Computed values

Task: estimate the r²SCAN+U+rVV10 result for CaVBr4 [C2/m].
Answer: quadrupole coupling size (V) 1.02 MHz and highest NQR line (V) 0.207 MHz

Q: What does r2SCAN give for SrPtSi2 [Cmcm]?
A: The interband ε2 (3 eV) is 10 and the interband ε2 (5 eV) is 6.3.

Task: estimate the HSE06 result for Rb3ZnF7 [P4/mbm].
Answer: calculated band gap 0.3 eV

Task: estimate the r²SCAN+U result for K2PuI4Cl2 [C2/m].
Answer: nearest neighbours (Pu–Cl) 2.59 Å, nearest neighbours (Pu–I) 3.01 Å and nearest neighbours (K–Cl) 3.17 Å

Task: estimate the r2SCAN result for TiPd2Pt3 [Cmmm].
Answer: interband ε2 (0.5 eV) 82, interband ε2 (0.75 eV) 50, interband ε2 (1 eV) 40, interband ε2 (1.25 eV) 39, interband ε2 (1.5 eV) 38 and interband ε2 (2 eV) 44

Q: What does r2SCAN give for ZrNiPd [C2/m]?
A: The mean Bader charge (Zr) is 1.60 e, the mean Bader charge (Ni) is -0.70 e and the mean Bader charge (Pd) is -0.91 e.

Q: What does r2SCAN give for Sc4RhCu2Al [R-3m]?
A: The formation energy is -0.5 eV per atom.

Q: What does r2SCAN give for YCo2Ga2B [P4/mmm]?
A: The plasma frequency is 3.70 eV, the rms Fermi velocity is 4.49 ×10⁵ m/s, the resistivity times mean free path is 17.4 ×10⁻¹⁶ Ω m², the lowest plasma frequency is 2.97 eV, the highest plasma frequency is 4.01 eV and the resistivity times mean free path along best axis is 15.2 ×10⁻¹⁶ Ω m².

Q: What does r2SCAN give for MoRhPt2 [I-4m2]?
A: The elastic constant (C11) is 399 GPa, the elastic constant (C12) is 247 GPa, the elastic constant (C13) is 231 GPa, the elastic constant (C33) is 414 GPa, the elastic constant (C44) is 168 GPa and the elastic constant (C66) is 178 GPa.

Q: What does r2SCAN give for Pd7Ge2Sb [I4/mmm]?
A: The field gradient Vzz (Ge) is -1.39 ×10²¹ V/m², the field gradient's asymmetry (Ge) is 0.00, the quadrupole coupling size (Ge) is 6.58 MHz, the highest NQR line (Ge) is 1.10 MHz, the field gradient Vzz (Sb) is 0.62 ×10²¹ V/m² and the field gradient's asymmetry (Sb) is 0.00.

Q: What does r2SCAN give for Ca2Fe2Si2C [C2/m]?
A: The states at the Fermi level is 0.55 per eV per atom.

Q: What does HSE06 give for FrTiCl3 [C2/m]?
A: The sizes of the largest moments within atomic spheres (Ti) is 1.60 μB.

Task: estimate the r2SCAN result for La5MgAg4 [P4/mmm].
Answer: elastic constant (C11) 65.5 GPa, elastic constant (C12) 44.1 GPa, elastic constant (C13) 42.3 GPa, elastic constant (C33) 55.0 GPa, elastic constant (C44) 23.6 GPa and elastic constant (C66) 26.3 GPa

Task: estimate the r²SCAN+rVV10 shifted to the HSE06 gap result for C6H5Cu2N5 [P2_1/c].
Answer: onset of direct absorption at 1 per μm 3.01 eV, calculated onset above band gap 0.01 eV, onset of direct absorption at 10 per μm 3.06 eV, direct absorption at 589 nm 0.00 per μm and efficiency of an ideal solar cell 0.5 μm thick by direct absorption 4.4 %

Task: estimate the r2SCAN result for La2Ni2Ga [P4/mbm].
Answer: mean Bader basin volume (La) 22.1 Å³, mean Bader basin volume (Ni) 18.6 Å³ and mean Bader basin volume (Ga) 24.4 Å³

Task: estimate the r2SCAN result for La5Co2Pt [I4/mcm].
Answer: electrons per atom (filled shells, Pt 5d) 9.0 and band centre from the Fermi level (filled shells, Pt 5d) -3.25 eV

Q: What does r²SCAN+rVV10 give for K2NaLiTe2 [Ibam]?
A: The hole mass (along a) is 0.93 m_e, the hole mass (along c) is 1.0 m_e and the hole mass (along b) is 49 m_e.

Task: estimate the r2SCAN result for Mn2Pd8Al [C2/m].
Answer: largest spin moment within a sphere 4.13 μB

Task: estimate the r2SCAN result for Tl2Sr2NpO6 [C2/m].
Answer: site moments (Np) 1.01 μB

Q: What does r²SCAN+U give for weberite-type Ag2NiCrF7 [Imma]?
A: The bulk modulus is 88 GPa.

Task: estimate the r2SCAN result for Y2Pt2Si3 [Cmcm].
Answer: formation energy -1.1 eV per atom

Task: estimate the r²SCAN+rVV10 result for Ga(NH3)3F3 [P21/c].
Answer: nearest neighbours (N–H) 1.02 Å, nearest neighbours (H–F) 1.82 Å and nearest neighbours (Ga–F) 1.90 Å

Task: estimate the r2SCAN result for Ba5V2O4S8 [Cmce].
Answer: mean Bader basin volume (Ba) 26.3 Å³, mean Bader basin volume (V) 8.4 Å³, mean Bader basin volume (O) 15.0 Å³ and mean Bader basin volume (S) 31.4 Å³

Task: estimate the r²SCAN+rVV10 result for vacancy-ordered double perovskite Cs2ZrI6.
Answer: electron density of states mass 5.0 m_e, effective density of conduction states at 300 K 2.8e+20 per cm³, distance to the next conduction band 0.00 eV, hole mass 1.1 m_e, hole density of states mass 4.4 m_e and effective density of valence states at 300 K 2.3e+20 per cm³

Q: What does r²SCAN+U+rVV10 give for C2H7FeO8P [P2_1/c]?
A: The bulk modulus is 47 GPa.

Task: estimate the r2SCAN result for HfNi2Pt [Cmcm].
Answer: permittivity at 633 nm (ε1) 6.5 and permittivity at 633 nm (ε2) 31

Task: estimate the r²SCAN+U result for KFeF3 [Cmmm].
Answer: elastic constant (C44) 28.0 GPa, elastic constant (C55) 20.2 GPa and elastic constant (C66) 11.9 GPa

Q: What does r2SCAN give for ScRh5In4 [P4/mmm]?
A: The electrons per atom (filled shells, Sc 3d) is 1.7, the band centre from the Fermi level (filled shells, Sc 3d) is -2.75 eV, the electrons per atom (filled shells, Rh 4d) is 8.5, the band centre from the Fermi level (filled shells, Rh 4d) is -2.65 eV, the electrons per atom (filled shells, In 5s) is 1.0 and the band centre from the Fermi level (filled shells, In 5s) is -7.01 eV.

Task: estimate the r2SCAN result for Cs2RbKV2O7 [C2/m].
Answer: mean Bader charge (Cs) 0.86 e, mean Bader charge (Rb) 0.87 e, mean Bader charge (K) 0.88 e, mean Bader charge (V) 2.21 e and mean Bader charge (O) -1.13 e

Task: estimate the r2SCAN result for YAgGa [P-62m].
Answer: states at the Fermi level per eV per atom of its element (Y 4d) 0.77, states at the Fermi level per eV per atom of its element (Ag 4d) 0.10, states at the Fermi level per eV per atom of its element (Ga 4s) 0.019 and states at the Fermi level per eV per atom of its element (Ga 4p) 0.71

Task: estimate the r2SCAN result for Ho3Ag3Ga8 [Immm].
Answer: unscreened plasma energy of free electrons 3.06 eV, least unscreened plasma energy over polarisations 2.39 eV, lowest plasmon 13.82 eV, sunlight absorbed by an opaque piece 40 %, daylight through a 10 nm film 14 % and width of hyperbolic range 0.00 eV

Q: What does r²SCAN+rVV10 give for BaSrIr2Si2 [P4mm]?
A: The mean interband ε2 from 800 to 2500 nm is 16.